Formula  System  Functional  Remark  Result
clean W(110)  N atom (bonded to N and O, and to 2 W of the surface) of intact adsorbed N2O, at a coverage of 0.88/nm²  PBEsol ΔSCF on r2SCAN+rVV10 geometries  its lab check passed, but had no case like this; at best metastable, as a reacted form is lower  core-level N 1s binding energy (from the Fermi level, calibrated to one measured line) 400.12 eV
clean Cu(111)  N atom (bonded to C and W, and to Cu of the surface) of intact adsorbed W(NtBu)2(NMe2)2, at a coverage of 0.67/nm²  r2SCAN ΔSCF on r2SCAN+rVV10 geometries  its lab check passed, but had no case like this  core-level N 1s binding energy (from the Fermi level, calibrated to one measured line) 397.57 eV
amorphous HfO2 with 6.7 F per nm²  N atom (bonded to 3 H, and to Hf of the surface; donating an H bond to F) of intact adsorbed NH3, coverage 0.84 per nm²  r2SCAN ΔSCF on r2SCAN+rVV10 geometries  its lab check passed, but had no case like this; one small patch, and a learned potential made the glass; the surface is metastable, as it has a lower form; a bond of the surface opens  core-level N 1s binding energy (from the vacuum level of the adsorbate-free surface, calibrated to one measured line) 406.39 eV
pristine p(2×2)-reconstructed Ge(100) with buckled dimers  N atom (bonded to 2 C and Sn, and to Ge of the surface; one of 2 alike) of intact adsorbed Sn(NMe2)4, at a coverage of 0.78/nm²  HSE06 ΔSCF on r2SCAN+rVV10 geometries  its lab check passed, but had no case like this; at best metastable, as a reacted form is lower; less sure, as electrons probably drifted into a level that the hole pulls down  core-level N 1s binding energy (from the vacuum level of the adsorbate-free surface, calibrated to one measured line) 404.09 eV
clean Mo(110)  N atom (bonded to 2 C and Al, and to Mo of the surface; one of 3 alike) of intact adsorbed Al(NMe2)3, at a coverage of 0.89/nm²  RPBE ΔSCF on r2SCAN+rVV10 geometries  its lab check passed, but had no case like this  core-level N 1s binding energy (from the Fermi level, calibrated to one measured line) 398.82 eV
clean Co(0001)  N atom (bonded to 3 F, and to Co of the surface) of intact adsorbed NF3, at a coverage of 1.19/nm²  PBEsol ΔSCF on r2SCAN+rVV10 geometries  its lab check passed, but had no case like this; at best metastable, as a reacted form is lower  core-level N 1s binding energy (from the Fermi level, calibrated to one measured line) 404.64 eV
clean Al(111)  N atom (bonded to 2 C and Si, and to Al of the surface) of intact adsorbed SiMe2(NMe2)2, at a coverage of 0.91/nm²  r2SCAN ΔSCF on r2SCAN+rVV10 geometries  its lab check passed, but had no case like this; the hole is probably overscreened in this small cell  core-level N 1s binding energy (from the Fermi level, calibrated to one measured line) 400.07 eV
clean AlN(10-10) slab  surface N atom (bonded to 3 Al, and to Hf of the adsorbate; 0.1 Å above the adsorbate-free surface's top heavy atom) beside intact adsorbed Hf(NMe2)4, at a coverage of 0.59/nm²  r2SCAN ΔSCF on r2SCAN+rVV10 geometries  its lab check passed, but had no case like this; partly dissociated, with a bond stretched by over 18%  core-level N 1s binding energy (from the vacuum level of the adsorbate-free surface, calibrated to one measured line) 401.44 eV; core-level N 1s binding-energy shift (relative to the substrate's own line) 0.33 eV; initial-state part of the N 1s shift (relative to the substrate's own line) 0.55 eV; final-state (screening) part of the N 1s shift (relative to the substrate's own line) -0.22 eV